crystal, space group, theory, maximum polar-mode LO frequency ωLO [cm-1]
triclinic C12H20, P-1, r²SCAN and r²SCAN+rVV10, 3114